Computed values

KC2N3 (C2/c) by HSE06+D3 → net spin moment 0.00 μB/atom
tetragonal Ni3Be2Zn (P4/mmm, no. 123) by phonons alone in r2SCAN, at 300 K → mean free path of conduction electrons at 300 K with the r2SCAN meta-GGA 24.8 nm
Cd2Ta(BO3)3 (C2/c) by r2SCAN+rVV10 → net spin moment 0.00 μB/atom
Cd(OH)Cl (P63mc) by r2SCAN+rVV10 → me* 0.33 m0
orthorhombic TlOBr (Pmmn, no. 59) by r2SCAN+rVV10 → ΔEf -0.73 eV/atom
Mg4Pt5ZnGe5 (I-4m2) by r2SCAN meta-GGA → ΔEf -0.57 eV/atom
MgPd2In (Fm-3m) by DFT (PBEsol) → e-ph-limited resistivity at 300 K, minimised over current direction 6.43 micro-ohm cm, maximum-to-minimum directional resistivity ratio 1.00, electrical resistivity of a square nanowire 8 nm wide at 300 K 17.4 micro-ohm cm
orthorhombic Ti3Nb3HgIn (Pmm2, no. 25) by isotropic Eliashberg theory in PBEsol → isotropic Migdal–Eliashberg critical temperature 1.7 K